First-principles data

Compound  Symmetry  Method  Density ρ [g/cm³]  Mean NN distance [Å]  Cell length a [Å]  Lattice constant b [Å]  Lattice parameter c [Å]  Si–neighbour distance averaged over the 2 closest atoms [Å]
SnSi3S4Te4  P1  r2SCAN+D3(BJ)  3.832  2.286  6.807  7.562  7.873  2.144